Computed values

Within OFR2, Al2STe2 (Imm2) (remark: doubtful) is found to have a conduction-band effective mass of 0.40 m_e. tetragonal Zr$_3$W$_2$ (I4/mmm, tetragonal) (+1.6% uniaxial strain along [001]) was studied in r²SCAN+SOC, where its calculated bandgap equals 0.00 eV.